With RPBE//rev-vdW-DF2, we obtain for SiClI on CsCl-structured RuSi(110), mixed Ru/Si termination (remark: the same calculation in rev-vdW-DF2 missed its lab check) a formation energy (against HCl(g), SiH4(g), HI(g) and H2(g)) of -1.86 eV.
With r²SCAN+rVV10, we obtain for one Bi atom on free-standing graphene with a trivacancy (remark: this method missed its lab check) a binding energy (at its deepest site, against the free atom, positive if bound) of 4.24 eV, an energy relative to the free atom (at the transition state for passing through) of -1.62 eV, an energy relative to bulk Bi (at its deepest site) of -1.69 eV, an energy relative to bulk Bi (at the transition state for passing through) of 0.93 eV, an energy relative to an adatom on the pristine sheet (at its deepest site) of -4.06 eV and an energy relative to an adatom on the pristine sheet (at the transition state for passing through) of -1.44 eV.
Calculations on tricarbonyl(trimethylenemethane)ruthenium adsorbed on a full inhibitor layer of hexafluoroacetylacetone (enol) (bound by Hhfac → C5HO2F6* + ½ H2; 2.8 per nm²) on pristine (100) surface of TiN (1.78 nm² cell, gas at 10 Pa) with transition-state theory on r²SCAN+rVV10 (remark: not checked against measurements; its electronic state is in doubt; with estimated vibrations) yield a log10 of the equilibrium fractional coverage by the intact molecule, ignoring reactions (250 °C) of -10.1.
With HSE06+D3(BJ), we obtain for an O vacancy near the interface of a-HfO₂ on ML WSe₂ (6.3 Å into the amorphous HfO2 from interface 2, at a site bonded to 3 Hf) (remark: one site in one model; one charge is only metastable; the glass itself may hold the carrier; the defect moves or rebonds away from this site; not converged with the cell's size; a lower structure may be missing; this method missed its lab check) a transition level above valence band of monolayer WSe2 (+2/0) of 2.67 eV, a transition level below conduction band of monolayer WSe2 (+2/0) of -0.92 eV, a transition level above valence band of amorphous HfO2 (+2/0) of 4.98 eV and a transition level below conduction band of amorphous HfO2 (+2/0) of 0.57 eV.
Calculations on a Ga atom (bonded to 4 O at 1.82 to 1.88 Å) (the lower in coupling of 2 such) in amorphous InGaZnO₄ cooled from the melt at 3 K/ps (defect-free, quenched sample 8) with r2SCAN meta-GGA (remark: such values missed their lab check; a learned potential made the glass) yield a quadrupole coupling C_Q of ⁷¹Ga of -15.2 MHz and a field-gradient asymmetry η of 0.51.
With r2SCAN meta-GGA, we obtain for H_i in a-In-Ga-Zn-O (In:Ga:Zn = 2:2:1) (charge +1, as a hydroxyl whose O is bonded to Zn at 1.99 Å, In at 2.15 Å, with the next O 1.7 Å from H) (remark: a learned potential made the glass; this method's wavenumbers just missed their lab check) a harmonic O-H stretch wavenumber of 3273 cm-1, a O-H bond length of 0.986 Å and a Bader charge of H of 0.61 e.
Calculations on the gas-phase dissociative electron attachment e⁻ + InMe2(OiPr) → InMe2⁻ + OiPr with r²SCAN-D4//ωB97X-D3(BJ) (remark: not checked against measurements) yield a thermochemical threshold energy at 0 K of 2.08 eV.
With HSE06 hybrid DFT, we obtain for a Sb substitutional on Sc (SbSc) in ordered Sc₀.₁₂₅Al₀.₈₇₅N (Cm) (an ordered alloy) (remark: a further charge may be stable) a highest stable charge of 2 e and a lowest stable charge of -2 e.